Simulation summary

| crystal | symmetry | system | theory | remark | rigid ΔW$_{sep}$ per Pd atom (doped minus pure crystal) [eV] | critical stress σ$_c$ for rigid cleavage, estimated at the r²SCAN peak-stress opening [GPa] | peak traction change Δσ$_{max}$/σ$_{max}$,0 relative to the pure crystal (estimated at the r²SCAN peak opening) [%] |
|---|---|---|---|---|---|---|---|
| Rh | Fm$\bar{3}$m, No. 225 | (111) cleavage with Pd replacing Rh atoms at the fracture plane, palladium sheet concentration 4.0/nm², equivalent to 1 in every 4 primitive planar cells, neutral supercell, split at an interlayer distance of 2.19 Å | PBEsol on rescaled r2SCAN geometries | not checked against measurements; may be of another magnetic state | -0.42 | 35.6 | -6.0 |